DFT results

HSE06 predicts that oxygen vacancy (V_O) in the vicinity of the Al2O3/Al0.25Ga0.75N(0001) interface (interface 1, Al0.25Ga0.75N (0001) (Ga face)/amorphous Al2O3, d = 3.0 Å into the Al2O3, site bonded to 4 Al atoms) (remark: one site in one model; this method missed its lab check) has a transition level above valence band of Al0.25Ga0.75N (+1/0) of 3.35 eV, a transition level below conduction band of Al0.25Ga0.75N (+1/0) of 0.37 eV, a transition level above valence band of amorphous Al2O3 (+1/0) of 3.82 eV and a transition level below conduction band of amorphous Al2O3 (+1/0) of 1.62 eV.